First-principles data

1. Mn2Ti3GaS8 (space group #166): DFT (PBEsol) (remark: not the ground state) density of states within about 0.4 eV of the Fermi energy 0.518 states/eV per atom, electron spin polarization in an energy window around EF -27.83 %, shear modulus (VRH average) 31.16 GPa, Hill Young's modulus EH 83.02 GPa, C11 122.4 GPa, C12 54.98 GPa
2. Sr4Ti4O11 (space group #38): r2SCAN meta-GGA density of states within about 0.4 eV of the Fermi energy 0.247 states/eV per atom, electron spin polarization in an energy window around EF 30.24 %, maximum local spin moment 0.378 Bohr magnetons
3. Mn2Zn5Ga (space group Pbam): r2SCAN meta-GGA density of states within about 0.4 eV of the Fermi energy 0.375 states/eV per atom, electron spin polarization in an energy window around EF -34.66 %, shear modulus (VRH average) 59.60 GPa, Hill Young's modulus EH 149.5 GPa, maximum local spin moment 3.479 Bohr magnetons, Poisson's ratio (Voigt–Reuss–Hill average) 0.255
4. B7N5P2 (space group #160), (11-20) biaxial strain, ε = +1.5%: WC density of states within about 0.4 eV of the Fermi energy 0.056 states/eV per atom
5. In4Al3N2Sb5 (space group R3m): MS0 density of states within about 0.4 eV of the Fermi energy 0.121 states/eV per atom
6. Cu3Co4Ni5 (space group Pmm2): TPSS density of states within about 0.4 eV of the Fermi energy 1.190 states/eV per atom, electron spin polarization in an energy window around EF -64.50 %, maximum local spin moment 1.722 Bohr magnetons
7. Cu2ZnGaTe4 (space group #40): r²SCAN+SOC density of states within about 0.4 eV of the Fermi energy 0.319 states/eV per atom
8. Ti3NbSi2 (space group #42): r2SCAN meta-GGA density of states within about 0.4 eV of the Fermi energy 0.550 states/eV per atom